| Compound | System | Method | Remark | Stable charge across the gap of orthorhombic Hf0.5Zr0.5O2 [e] |
|---|---|---|---|---|
| oxygen vacancy with an added chlorine atom near the interface of orthorhombic Hf0.5Zr0.5O2(100) deposited on amorphous Al2O3 | distance from interface 1 into the amorphous Al2O3: 0.7 Å | HSE06 | one site in one model; shallow levels aren't counted | 1 |